Pd3HfSc2Ge3(0 1 0) slab (Amm2, #38), 11.6 Å film
functional: PET-OMat-S (machine-learned potential)
surface energy per unit area: 1.52 J/m2

Pd9Zr2Y (P4/mmm, #123), neutral antisite Zr on the Pd sublattice (site 1 of 4), 24-atom cell, from the pure elements
functional: optB88-vdW
remark: doubtful: it includes the strain energy of another functional's geometry
formation energy: 3.30 eV

Ti2Mg4SiGeN8 (Pm, #6)
functional: PBEsol
formation energy per atom: -1.14 eV atom⁻¹

IrNb2Si2 (C2/m, #12)
functional: r²SCAN
lattice parameter a: 10.04 Å
lattice parameter b: 3.790 Å
c-axis lattice parameter: 9.168 Å

Mg2AgAuO4 (Cmmm)
functional: revTPSS
remark: doubtful: it includes the strain energy of another functional's geometry
alloy formation enthalpy from the Cmmm parent compounds MgAgO2 and MgAuO2: 10.51 meV atom⁻¹

Zn2Hg3Mg2SbTe6 (P1, #1), middle pair
functional: r²SCAN
lattice parameter a: 8.979 Å
lattice parameter b: 10.18 Å
c-axis lattice parameter: 11.85 Å
shortest Sb···Sb pair distance d_min: 4.579 Å

cubic boron arsenide(1 1 0) slab, 22.0 Å film
functional: HSE06@PBE
computed bandgap: 1.04 eV
experimental value: BAs (cubic, F-43m): band gap 2.1 eV (single crystal, (110) face, approximate, interior of cleaved surface, p-type, possible tip-induced band bending, scanning tunnelling spectroscopy)

AlAsSiS (P3m1, #156), nanosheet, 1 layer
functional: r2SCAN+D3(BJ)
formation energy per atom: -0.54 eV atom⁻¹

RhCoRu (Pmm2, #25)
functional: PBEsol+DMFT
computed bandgap: 0.00 eV

AlGa2In3N6 (R3, #146)
functional: r²SCAN
lattice parameter a: 5.789 Å
c-axis lattice parameter: 16.46 Å

MoCrAs2(1 1 0) slab (Pmc21, #26), 8.7 Å film
functional: SevenNet-0 (machine-learned potential)
surface energy per unit area: 0.84 J/m2

AlInSbAs(11-20) slab (P3m1, #156), 17.3 Å film
functional: HISS
remark: doubtful: it includes the strain energy of another functional's geometry
surface energy per unit area: 0.57 J/m2

ZnCd5Te6 (R3, #146), Sb substituting for Te (site 3 of 4), 1 in 12
functional: HSE06
remark: doubtful: it includes the strain energy of another functional's geometry
substitutional energy: 1.99 eV

ZnSn2O3 (Pmmn, #59), nanosheet, 1 layer
functional: rVV10
conduction band minimum below the vacuum level: 2.73 eV

SnSr2SbP (Cm, #8)
functional: HSE06
density: 4.750 g/cm3
average nearest-neighbor distance: 2.899 Å
lattice parameter a: 21.24 Å
lattice parameter b: 4.236 Å
c-axis lattice parameter: 6.943 Å
lattice parameter β (conventional cell): 90.90 deg

TlK2Cl3(0 0 1) slab (Immm, #71), 6.7 Å film
functional: r²SCAN
surface energy per unit area: 0.31 J/m2

Ca2AsI(11-20) slab (R-3m, #166), 10.8 Å film
functional: r²SCAN
ionization potential: 3.92 eV

AuNi2Sc (P4/mmm, #123), neutral Au vacancy, 32-atom cell
functional: r²SCAN
mean outward NN displacement Δr around the defect: -0.043 Å
largest atomic shift in the host crystal: 0.134 Å

Ta5CN4 (P-6m2, #187), P substituting for N (site 2 of 2), 1 in 16
functional: optB88-vdW
N(E) within ~0.4 eV of E_F: 0.316 states/eV per atom

Sn3AsTe2 (I4/mmm)
functional: MACE-MPA-0 (machine-learned potential)
lowest ω_opt(Γ) (< 0 if imaginary): -41.03 cm^-1

bismuth selenobromide, neutral antisite Bi on the Br sublattice in a sheet, 36-atom cell, from the pure elements
functional: r2SCAN+rVV10
remark: doubtful: it includes the strain energy of another functional's geometry
formation energy: 3.10 eV

AgAu2RhMg4 (R-3m, #166), Cd substituting for Mg (next to 3 Ag, 4 Au, 6 Mg and 1 Rh), 1 in 16
functional: r²SCAN
lattice parameter a: 4.552 Å
c-axis lattice parameter: 22.51 Å
average nearest-neighbor distance at the 14-coordinate dopant site: 3.025 Å
change in average atomic volume: 0.495 %

Ir4Sb3AsTe4 (P1, #1)
functional: HSE06
remark: doubtful: two programs disagree under PBEsol
formation energy per atom: -0.63 eV atom⁻¹

A15 PtV3 (Pm-3n, #223), Ta substituting for vanadium, 1 in 24
functional: r²SCAN
N(E) within ~0.4 eV of E_F: 1.145 states/eV per atom